DFT results

Calculations on Sr3Bi2 (#148) with r2SCAN+rVV10 yield a first moment of the normalized strontium partial phonon density of states of 97 cm⁻¹ and a first moment of the normalized bismuth partial phonon density of states of 68 cm⁻¹.
Calculations on AlAsS3 (C2/m) with r2SCAN+rVV10 yield a first moment of the normalized aluminum partial phonon density of states of 312 cm⁻¹, a first moment of the normalized arsenic partial phonon density of states of 160 cm⁻¹ and a first moment of the normalized sulfur partial phonon density of states of 248 cm⁻¹.
Calculations on Lu2CAt2 (P-3m1) with r2SCAN+rVV10 yield an average phonon frequency of 148 cm⁻¹, a Debye temperature from the mean lattice vibrational frequency of 283 K, a widest gap in the phonon density of states of 97 cm⁻¹, a ZPE of 27.5 meV/atom and a constant-volume specific heat (Cv, 298 K) of 0.150 kJ/(kg K).
Calculations on double perovskite La2MgTiO6 with DFT-r2SCAN yield a first moment of the normalized lanthanum partial phonon density of states of 126 cm⁻¹, a first moment of the normalized magnesium partial phonon density of states of 352 cm⁻¹, a first moment of the normalized titanium partial phonon density of states of 321 cm⁻¹ and a first moment of the normalized oxygen partial phonon density of states of 396 cm⁻¹.